According to rev-vdW-DF2, the band of the rock of CH3 bonded to C (mixed with the C-C stretch of CH3 bonded to C; 2 modes per cell) at the reacting site before the step O-Ru(EtCp)* + N2H4 → O-Ru(NHNH2)* + EtCpH (earlier: Ru(EtCp)(dmpd) binds at O-H and loses dmpd as Hdmpd; dmpd = 2,4-dimethylpentadienyl) on OH-terminated α-cristobalite SiO₂(101) with 4.9 single Si-OH groups per nm² (A_cell = 1.6 nm²) (remark: not checked against measurements) has an integrated IR absorption intensity per cell, polarised along the surface normal of 2.6 km/mol.